Q: What does r²SCAN give for antifluorite lithium selenide (Fm3̄m) (metal: Li)?
A: The reduction limit against Li is 0.00 V, the capacity for Li of the first step of reduction is 0 mAh/g, the oxidation limit against Li is 2.14 V and the capacity for Li of the first step of oxidation is 577 mAh/g.